Calculated properties

CoPdAgIn (Pmmm), +1.5% shear strain between [001] and [010] by PBEsol (remark: doubtful: it relaxed to a cell whose proportions differ from the given one's by over 8%) -> density of electronic states g(E) within roughly 0.2 eV on either side of the Fermi level 0.944 states/eV per atom, mean Fermi speed 1.975 10⁵ m/s, spin polarization P close to the Fermi level -74.21 %, max. atomic spin moment ms 1.207 μB, energy difference ΔE with respect to the unstrained lattice 0.596 meV/atom, σ_shear 0.828 GPa
LaAg3Zn2 (No. 191) by HSEsol -> density of electronic states g(E) within roughly 0.2 eV on either side of the Fermi level 0.476 states/eV per atom
VNb2Mn3 (P4/mmm), on the lattice of TaNb2Mn3 by LDA -> density of electronic states g(E) within roughly 0.2 eV on either side of the Fermi level 0.439 states/eV per atom
Mg3PdZn2 (P4/mmm) by r²SCAN+D3(BJ)+SOC -> density of electronic states g(E) within roughly 0.2 eV on either side of the Fermi level 0.258 states/eV per atom
Ag2Al (P-62m) by rev-vdW-DF2 -> density of electronic states g(E) within roughly 0.2 eV on either side of the Fermi level 0.280 states/eV per atom
MoCu2Ni (P4/mmm) by SOGGA -> density of electronic states g(E) within roughly 0.2 eV on either side of the Fermi level 1.595 states/eV per atom, mean Fermi speed 2.331 10⁵ m/s
Pt2Mo-type MoNi2 by HSE06 -> density of electronic states g(E) within roughly 0.2 eV on either side of the Fermi level 0.462 states/eV per atom, mean Fermi speed 5.839 10⁵ m/s
Zr2WTiSi4 (No. 6) by MS-B86bl -> density of electronic states g(E) within roughly 0.2 eV on either side of the Fermi level 0.525 states/eV per atom
Ti2Rh4Ni2B (I4/mmm) by r2SCAN -> density of electronic states g(E) within roughly 0.2 eV on either side of the Fermi level 0.638 states/eV per atom
Bi3Sb2Se (No. 164) by HSE06 -> density of electronic states g(E) within roughly 0.2 eV on either side of the Fermi level 0.548 states/eV per atom
NaZr2BiTe2 (R-3m), at 1.5 GPa by LDA -> density of electronic states g(E) within roughly 0.2 eV on either side of the Fermi level 0.418 states/eV per atom
Cu4Sn (No. 87) by r2SCAN -> density of electronic states g(E) within roughly 0.2 eV on either side of the Fermi level 0.243 states/eV per atom
RhPt2Sn (P4/mmm) by r2SCAN -> density of electronic states g(E) within roughly 0.2 eV on either side of the Fermi level 0.627 states/eV per atom, mean Fermi speed 3.055 10⁵ m/s
NbPt3 (No. 221), (001) biaxial strain, ε = +0.5% by r²SCAN+SOC -> density of electronic states g(E) within roughly 0.2 eV on either side of the Fermi level 1.295 states/eV per atom, mean Fermi speed 2.279 10⁵ m/s, energy difference ΔE with respect to the unstrained lattice 0.730 meV/atom, mean biaxial stress (tension positive) 1.479 GPa
Ta2MoLi (P4/mmm), on the lattice of Ta2MoZn by r²SCAN+SOC -> density of electronic states g(E) within roughly 0.2 eV on either side of the Fermi level 0.750 states/eV per atom, mean Fermi speed 3.614 10⁵ m/s
La2Cu2GeZn (No. 187) by SG4 -> density of electronic states g(E) within roughly 0.2 eV on either side of the Fermi level 0.974 states/eV per atom
VMoSi2 (Pmm2), on the lattice of TiMoSi2 by MGGAC -> density of electronic states g(E) within roughly 0.2 eV on either side of the Fermi level 0.690 states/eV per atom, mean Fermi speed 4.392 10⁵ m/s
TaIr2In (No. 139) by HISS -> density of electronic states g(E) within roughly 0.2 eV on either side of the Fermi level 0.072 states/eV per atom
AgPtCu (No. 129) by LDA -> density of electronic states g(E) within roughly 0.2 eV on either side of the Fermi level 0.382 states/eV per atom
Cu2Ge (No. 189) by r2SCAN -> density of electronic states g(E) within roughly 0.2 eV on either side of the Fermi level 0.293 states/eV per atom
Ti2MoCu (No. 123) by HSE06 -> density of electronic states g(E) within roughly 0.2 eV on either side of the Fermi level 0.685 states/eV per atom, mean Fermi speed 4.252 10⁵ m/s
BaNiGa (No. 194) by N12 -> density of electronic states g(E) within roughly 0.2 eV on either side of the Fermi level 0.856 states/eV per atom
ordered Be2Zr0.5Ti0.5 (No. 71), (001) biaxial strain, ε = -1% by SOGGA -> density of electronic states g(E) within roughly 0.2 eV on either side of the Fermi level 0.531 states/eV per atom, energy difference ΔE with respect to the unstrained lattice 2.241 meV/atom, mean biaxial stress (tension positive) -2.958 GPa
Pt2Mo-type VNi2 (No. 71), (001) biaxial strain, ε = -2.4% by r2SCAN -> density of electronic states g(E) within roughly 0.2 eV on either side of the Fermi level 0.748 states/eV per atom, mean Fermi speed 3.866 10⁵ m/s, energy difference ΔE with respect to the unstrained lattice 18.77 meV/atom, mean biaxial stress (tension positive) -11.68 GPa